Computed values

crystal & symmetry & case & theory & remark & result \\
\hline
CeZr2O6 & Pca21 & - & r2SCAN & - & optical permittivity ε$_{opt}$ 5.66; lowest zone-center optical phonon frequency 67 1/cm; maximum phonon frequency ω$_{max}$ at Γ (with NAC) 784 1/cm; mean polar phonon frequency 178 1/cm \\
SrCa2PN & Cc & - & PBEsol & - & heat of formation -1.03 eV/atom \\
Cs3ScGe3Cl12 & R3m & - & r2SCAN+rVV10 & - & piezoelectric d coefficient for hydrostatic loading 45.6 pC/N; lowest eigenvalue of the piezoelectric strain tensor d$_{3jk}$ (field along polar axis 3) 13.0 pC/N; maximum shear-mode piezoelectric charge coefficient 39.8 pC/N; max. thickness-shear k² 16.1 % \\
monoclinic Cs$_{2}$BIBr$_{6}$ & C2/c & - & HSE06 & - & theoretical VBM–CBM gap 3.57 eV \\
rhombohedral BiAlO$_{3}$ & R3m & - & r2SCAN & without LO-TO splitting & highest Γ-point phonon frequency 663 1/cm \\
monoclinic CaI$_{2}$ (calcium diiodide) & C2/m & - & r2SCAN+rVV10 & - & average volume per atom 41.1 Å^3/atom \\
tetragonal Cs$_{3}$PdF$_{5}$ & P4/mbm & - & r2SCAN+rVV10 & - & density ρ 5.01 g cm⁻³; ΔE vs. competing phases -13 meV atom⁻¹; cohesive energy of the solid 3.78 eV/atom \\
tetragonal Tl$_{2}$PdSiS$_{4}$ & I4/mcm & - & r2SCAN+rVV10 & - & density ρ 6.03 g cm⁻³; ΔE vs. competing phases 11 meV atom⁻¹; cohesive energy of the solid 3.91 eV/atom \\
monoclinic Cs$_{3}$BN$_{2}$ & C2/c & - & r2SCAN+rVV10 & - & average volume per atom 24.7 Å^3/atom \\
GeBr2 & R-3m & - & r2SCAN+D4 & - & m$_{e}$* 0.42 m_0 \\
tetragonal Y$_{2}$H$_{5}$ & P4/mmm & - & r2SCAN & - & heat of formation -0.73 eV/atom \\
LaAuGa & I41md & - & r2SCAN & - & ΔE vs. competing phases 23 meV atom⁻¹; DOS at the Fermi level 0.87 per eV per atom \\
trigonal ScBe$_{2}$P$_{2}$ & P$\bar{3}$m1 & - & phonons alone in r2SCAN, at 300 K & - & electronic mean free path ℓ at room temperature calculated with r²SCAN 8.7 nm \\
PdCl2 & Immm & - & HSE06 & - & theoretical lowest direct bandgap 2.52 eV \\
trigonal Na$_{2}$AuC$_{6}$ & P$\bar{3}$m1 & wavelength: 633, thickness: 10 & PBE, from the optical spectrum & - & Drude plasma frequency 4.02 eV \\
orthorhombic ZrNbB$_{2}$ & Amm2 & - & r2SCAN & - & density ρ 6.86 g cm⁻³; ΔE vs. competing phases 46 meV atom⁻¹; cohesive energy of the solid 6.91 eV/atom; DOS at the Fermi level 0.35 per eV per atom \\